Computed values

Formula; Space group; System; Functional; Maximum long-time d-shell magnetic moment in the paramagnetic phase [μB]; Largest instantaneous d-shell moment m_inst [μB]
Ba2O9V3; #4; strontium replacing barium (10-fold site), site fraction 1/4; PBEsol+DMFT; 0.993; 1.578